Calculated properties

We ran rSCAN on ordered Ga0.25Al0.75N (space group P-4m2) (-3.6% (001) biaxial strain, out-of-plane dimension fixed) and found that its strain energy is 43.10 meV atom⁻¹ and its mean biaxial stress (tension positive) is -19.37 GPa.
When BTe (space group P-3m1) is calculated with HSE06+D3, the calculated band gap is 2.38 eV.
When KLuO2 (space group P63/mmc) is calculated with PBE0, the calculated smallest direct gap is 6.068 eV, the G_Hill is 55.57 GPa, the Young's modulus E in the Hill approximation is 138.8 GPa, the C11 is 216.5 GPa, the C12 is 57.83 GPa and the C13 is 32.07 GPa.
We ran HSE on Al5Ge3 (space group P1) (remark: doubtful: it relaxed to a cell whose proportions differ from the given one's by over 8%) and found that its density of states N(E) averaged over approximately EF ± 0.2 eV is 0.175 states/eV per atom.
When CaWS4 (space group I41/a) is calculated with MACE-MPA-0 (machine-learned potential), the mean atomic volume is 24.4 Å^3/atom.
We ran GGA-PBEsol on Ti2WPd3Ge3 (space group Amm2) and found that its mean atomic volume is 15.1 Å^3/atom.
We ran GGA-PBEsol on HgWO4 (mercuric tungstate) (space group I41/a) and found that its minimum optical phonon frequency ω_min at the Γ point (imaginary modes negative) is 63.45 cm-1, its mean electronic dielectric constant ε∞ is 5.701 and its directionally averaged long-wavelength refractive index is 2.388.
When Pb4MgS5 (space group R-3m) (P = 1 GPa) is calculated with HSE, the minimum optical phonon frequency ω_min at the Γ point (imaginary modes negative) is 33.57 cm-1.
When CaPdAg4 (space group F-43m) (+1% equibiaxial strain in (111)) is calculated with GGA-PBEsol (remark: without LO-TO splitting), the top zone-centre optical mode is 264 cm-1.
We ran HSE on SbAlNP (space group P2221) and found that its calculated band gap is 0.00 eV.
When MnRu2Al (space group R-3m) is calculated with GGA-PBEsol, the density of states N(E) averaged over approximately EF ± 0.4 eV is 0.446 states/eV per atom and the largest local spin magnetic moment μ_spin is 2.460 μ_B.
When Ag2CdSnS2Se2 (space group Fmm2) is calculated with r²SCANh, the mean atomic volume is 26.1 Å^3/atom.